First-principles data

Formula & Symmetry & System & Theory & Remark & Result \\
\hline
amorphous MoO3 with 4.1 OH per nm² (a model of molybdenum's native oxide) & - & reaction MoOF4 → MoOF3* + F*, 1.46 nm² cell & HSE06-D3(BJ)//r2SCAN+rVV10 & not checked against measurements; one patch of a glass that a learned potential made & final-state energy with products adsorbed, relative to reactants at infinite separation -0.77 eV \\
gaseous HfMe3 & - & name: trimethylhafnium & ωB97M-V without VV10//ωB97X-D3(BJ) & not checked against measurements & rotationally averaged electronic polarisability in the static limit 14.5 Å^3 \\
host O atom near the interface of a-HfO2 on a-InGaZn4O7 & - & 2.9 Å into the amorphous InGaZn4O7 from interface 2, total charge +1, reaction: O-H → H on another O, sought towards the channel's middle & HSE06 & one path at one site in one model; the reactants have a lower arrangement; not checked against measurements & ETS − EIS 0.37 eV; reaction energy, ΔE 0.21 eV \\
single Ru adatom at a B step (with a triangular microfacet) of Ru(0001), with Si in every third edge site & - & - & transition-state theory on PBEsol & the same calculation in r2SCAN+rVV10 missed its lab check on barriers; functionals disagree on its spin; the added element's arrangement is assumed & Γ_edge per path for hops along the step foot at 25 °C 0.60 s⁻¹; Γ_edge per path for hops along the step foot at 100 °C 190 s⁻¹; Γ_edge per path for hops along the step foot at 250 °C 130000 s⁻¹; Γ_edge per path for hops along the step foot at 400 °C 5e+06 s⁻¹ \\
bare GaN(10-10) & - & etch step (*N)2(*NCl)GaCl → the surface without it + GaCl(g) (GaCl leaving; once the site has reacted with 1 Cl2), 0.99 nm² cell & RPBE//r2SCAN+rVV10 & not checked against measurements & reaction energy ΔE with the products at infinite separation 4.68 eV \\
OH-terminated a-SiO2, 4.1 OH/nm² & - & etch step (*O)Si(OH)3 + H2O(g) → *OH + Si(OH)4(g) (H2O breaking the last Si-O back bond, with a neighbouring group of the surface as the proton's relay; once the site has reacted with 1 H2O), one Si at the site coordinated before the step to O at 1.61, 1.62, 1.63 and 1.64 Å, 1.45 nm² simulation cell & ωB97M-V//r2SCAN+rVV10 with a CCSD(T) cluster correction & not checked against measurements; one patch of a glass that a learned potential made; one site of one small amorphous model; the surface is metastable, as it has a lower form & reactant adsorption energy before reaction (negative means binding) -0.58 eV; overall reaction energy, separated reactants to separated products 0.78 eV; ΔE_rxn (separated reactants → adsorbed products, before desorption) -0.47 eV; ΔE_des of the gaseous product 1.25 eV \\
cubic Y2O3 & Ia-3 & palladium interstitial defect (Pd_i) & HSE06 & a lower state may be missing; less sure for a partly filled d or f shell; the host's gap may be too narrow; this method missed its lab check & (+/0) thermodynamic transition level above the valence band edge 2.89 eV; (+/0) thermodynamic transition level below the conduction band edge 2.76 eV; (0/2-) thermodynamic transition level above the valence band edge 4.87 eV; (0/2-) thermodynamic transition level below the conduction band edge 0.78 eV \\
diamond cubic Si & Fd-3m & tantalum interstitial defect (Ta_i), M_tot = 2 μ_B at q = +1, M_tot = 1 μ_B at q = 0 & HSE06 & the spin is unsure; such barriers missed their lab check, and real ones can be far lower & Marcus electron-capture barrier, q = +1 0.56 eV; nonradiative hole capture barrier in the Marcus approximation, charge state 0 before capture 0.92 eV \\
gaseous ZnH(SiMe3) & - & name: hydrido(trimethylsilyl)zinc & ωB97X-D3(BJ) & - & Zn partial atomic charge (Hirshfeld) 0.31 e; Hirshfeld charge q of the H atom bonded only to the central Zn -0.20 e; Hirshfeld charge on the trimethylsilyl ligand -0.11 e \\
reaction MoOF2(g) → MoOF(g) + F(g) & - & - & r2SCAN-D4//ωB97X-D3(BJ) & not checked against measurements & D_0 5.61 eV \\
gas-phase reaction SnH3F → SnH2 + HF & - & - & PBE0-D3(BJ) & - & absolute wavenumber of the transition state's imaginary normal mode 1339 1/cm; breaking Sn-H bond length in the transition state 1.778 angstrom; breaking Sn-F bond length in the transition state 2.170 angstrom; dTS(F-H), forming bond 1.342 angstrom \\
gas-phase transition state leading from MoI4 and SiH4 to the oxidative-addition product MoH(SiH3)I4 & - & along the singlet reaction coordinate & ωB97X-D3(BJ) & - & modulus of the imaginary frequency ω‡ 33 1/cm; Hirshfeld fragment charge (first reactant) 0.11 e \\
amorphous InGaZnO4 generated with a cooling rate of 3 K/ps & - & In atom (neighbours O at 2.08, 2.11, 2.17, 2.18, 2.33 and 2.51 Å; nearest metal Ga at 3.18 Å; 3.87 Å from the defect) at interstitial H (charge 0; as H on metal; nearest metals Zn at 1.7 Å, Zn at 1.8 Å, Ga at 2.9 Å, Zn at 3.4 Å and Zn at 3.5 Å) & LAK on r2SCAN geometries & a learned potential made the glass; this form is never the stable one in HSE06 & s-like net spin within the atom's PAW radius -0.004 electrons; np↑ − np↓ within the atomic PAW sphere -0.003 electrons; d-projected spin population within the atomic PAW sphere 0.001 electrons \\
NiSi & Pnma & 0.2 at.% Si-rich & r2SCAN + transition-state theory with r2SCAN vibrations & this method missed its lab check on diffusion in compounds; a lower path may exist & -d ln D/d(1/kBT) at 300 °C, D being the net-transport (not tracer) diffusivity of Si along b 1.95 eV; log₁₀ of the b-axis Si diffusivity for net mass transport (not the tracer diffusivity) in cm²/s at 100 °C -32.0; log₁₀ of the b-axis Si diffusivity for net mass transport (not the tracer diffusivity) in cm²/s at 300 °C -22.6; log₁₀ of the b-axis Si diffusivity for net mass transport (not the tracer diffusivity) in cm²/s at 400 °C -20.1; Arrhenius prefactor for net Si transport diffusivity (not tracer diffusivity) along b 3e-06 cm²/s; activation volume of the non-tracer, net-transport diffusivity of Si in the [010] direction 0.57 atomic volumes \\
NH2⁺ + CH2 + 2e⁻ channel in electron ionization of gas-phase CH2NH2 & - & parent molecule: aminomethyl radical & ωB97M-V//ωB97X-D3(BJ) & not checked against measurements & thermochemical onset at 0 K 15.51 eV \\
isolated neutral Si–Ba diatomic system & - & lowest electronic state found, classical scattering, repulsive part of the potential, vs. center-of-mass energy & scalar-relativistic ωB97M-V & not checked against measurements & diffusion cross-section Q⁽¹⁾ at E = 100 eV 4.66 Å²; diffusion cross-section Q⁽¹⁾ at E = 300 eV 2.65 Å²; diffusion cross-section Q⁽¹⁾ at E = 1000 eV 1.29 Å²; diffusion cross-section Q⁽¹⁾ at E = 3000 eV 0.610 Å² \\
otherwise hydrogen-covered GaN (0001) face with a single Al atom incorporated at the closest equivalent outermost-layer site not directly bonded to the reaction center & - & reaction NH3(g) + CH3* → NH2* + CH4(g) (exchange with a surface group; the molecule's H atom bonds to the surface group's C atom, and the rest of the molecule stays on the surface) at a surface Ga atom, 0.75 ML H coverage, H on an adjacent Ga, 1.05 nm² surface cell & HSE06-D3(BJ)//r2SCAN+rVV10 & not checked against measurements & activation energy from the adsorbed state 1.60 eV; TS energy vs. separated reactants -0.41 eV; barrier for the back reaction of the adsorbed products 0.22 eV \\
gas-phase reaction Lu(OEt)3 → Lu(OEt)2 + OEt & - & - & a collision-limit estimate on PBE0-D3(BJ) & not checked against measurements & log10 of the upper limit to the high-pressure-limit rate constant (s⁻¹) at 200 °C -28.0; log10 of the upper limit to the high-pressure-limit rate constant (s⁻¹) at 300 °C -19.9; log10 of the upper limit to the high-pressure-limit rate constant (s⁻¹) at 400 °C -14.2 \\
prereactive complex in the gas-phase abstraction reaction of H atoms with RuCl2(CO)3 forming RuCl(CO)3 and HCl & - & S = 1/2 & ωB97X-D3(BJ) & - & Ru-Cl bond length (bond that breaks during the reaction) 2.31 angstrom; Mayer bond order for the ruthenium–chlorine bond that undergoes cleavage in the reaction 1.01; separation of the hydrogen and chlorine atoms between which the reaction forms a bond 2.80 angstrom; H-Cl Mayer bond order (bond formed by the reaction) 0.00 \\
gaseous ZrS2 & - & name: zirconium disulfide & ωB97M-V//ωB97X-D3(BJ) & - & S 3p contribution to the hole orbital after ionisation without geometry relaxation 95 %; rms radius of the orbital vacated by ionization without geometry relaxation 2.2 angstrom \\
O-substituted W(100) (one host atom replaced in the top layer) & - & relaxed O position: off-site & rev-vdW-DF2 & this method missed its lab check on pure metals; metastable, as the impurity lies lower away from the site & E_sub (O from H2O(g) − H2(g), W to W(s)) -0.89 eV; segregation energy relative to the equivalent site 4.6 Å below the surface (negative if this site is favored) -4.13 eV \\
gas-phase reaction Ta(vinyl)Cl4 → TaHCl4 + C2H2 & - & - & CCSD(T)//PBE0-D3(BJ) & not checked against measurements; the saddle lies below the separated products & enthalpy of activation, ΔH‡, at T = 298 K for one step 166.3 kJ mol⁻¹ \\
H3PO4-assisted aqueous reaction SiF3-OSi(NH2)3 + H2O (Si–O cleavage, Si oxynitride cluster model) & - & 3 extra explicit H2O, [etchant] = 1 M, associative alternative to the lowest pathway found & r2SCAN-D4/SMD//B3LYP-D4 & this method missed its lab check; rough, as a constrained structure stands in for a saddle & Gibbs energy of activation at 25 °C taken as the largest increase from the reactants or any preceding minimum 34.4 kJ mol⁻¹ \\
zinc blende Al0.83Sc0.17N with compensating vacancies on 4.17% of the cation sites and compensating vacancies on 4.17% of the N sites & - & stress-free, one quasi-random Al38Sc8N46 cell & PBEsol & not checked against measurements & energy relative to the wurtzite phase 69.8 meV per formula unit \\
ferroelectric orthorhombic phase of HfO2 with 6.25% Si on cation sites, the dopants filling neighbouring cation layers perpendicular to [010] one after another & - & no applied stress or strain, modeled with a Hf30Si2O64 cell & r2SCAN & not checked against measurements & a-axis lattice parameter 5.256 angstrom; lattice parameter b 5.029 angstrom; unit-cell edge c 5.051 angstrom \\
Gd/Nb co-doped tetragonal ZrO2 (P42/nmc) with 3.12% Gd and 3.12% Nb on the cation sites & - & zero stress, one Zr30GdNbO64 special quasirandom structure (SQS) & HSE06 & not checked against measurements; 4f levels left out & theoretical bandgap (counting any defect levels) 5.12 eV \\
ZrGeTe & P4/nmm & r2SCAN structure & PBEsol + Boltzmann transport with a constant relaxation time & the same calculation in r2SCAN missed its lab check on Hall coefficients for a constant mean free path; so anisotropic that a polycrystal's value can lie far from the mean & ordinary Hall coefficient R0 at 295 K in a weak field parallel to a (negative for electron-like carriers) -9.45 ×10⁻¹⁰ m³/C; ordinary Hall resistivity per unit field ρH/B at 295 K for weak B along c (negative for electron-like conduction) 3.14 ×10⁻¹⁰ m³/C; low-field ordinary Hall constant at 295 K, averaged over field directions (positive if hole-like) -5.25 ×10⁻¹⁰ m³/C \\
the reaction Cu(CF3C(O)CC(CF3)O)(hfac)* → Cu(hfac)* + CF3C(O)CC(CF3)O* on Cu(111) & - & hfac: hexafluoroacetylacetonate & rev-vdW-DF2 & the saddle has no imaginary mode on a rigid slab & Cu-C bond length in the transition state (breaking bond) 2.75 angstrom; net Bader charge of the adsorbate at the transition state -1.27 e; ΔE_ZPE‡ for the forward reaction 0.01 eV \\
an extra Al atom in densified amorphous SiO2 & - & Fermi level at mid-gap & HSE06 on r2SCAN geometries & not checked against measurements; the glass is a bond-switching model & q of the most stable charge state 1 e \\
polar o-HfO2 co-doped on the cation sublattice with Al (3.12%) and V (3.12%) & - & zero stress, one Hf30AlVO64 special quasirandom structure (SQS) & PBEsol & not checked against measurements & bulk modulus K (VRH) 195 GPa; GH 100 GPa \\
monoclinic HfO2(010) between TiN(001) electrodes with 3.7 more O per nm² & - & Hf atom (bonded to 8 O at 2.14 to 2.28 Å; 3.1 Å into the monoclinic HfO2(010) from the electrode's outer plane) in a stack & r2SCAN ΔSCF & atoms' shifts narrowly missed their lab check; one small model of the interface; a final state screened by an electron from the metal, up to 1 eV under the poorly screened one; the oxide's binding energies are probably too high & ΔBE (Hf 4f, Fermi-referenced solid minus vacuum-referenced HfF4 gas) -8.10 eV \\
gas-phase dissociative ionization e⁻ + AlMe(OMe)2 → AlMe(OMe)⁺ + OCH3 + 2 e⁻ & - & - & CCSD(T)//ωB97X-D3(BJ) & not checked against measurements & thermochemical onset at 0 K 11.39 eV \\